## amorphous InGaZnO4, In atom (bonded to 6 O; 3.72 Å from the defect) at an O vacancy holding one H (charge +1; as H on metal; the missing O was bonded to 1 In, 1 Ga and 1 Zn; nearest metals Ga at 2.0 Å, Zn at 2.0 Å, In at 2.5 Å, Zn at 3.2 Å and In at 3.4 Å)
r2SCAN meta-GGA results
remark: not checked against measurements; a learned potential made the glass; without the cell's charged background, about 0.2 eV higher per unit of positive charge; with the core hole its sign may differ
initial-state In 1s core-level shift (CLS) from the mean In binding energy in the defect-free film: -0.30 eV
In 1s binding energy shift in the initial-state approximation, relative to the same atom without the defect: -0.04 eV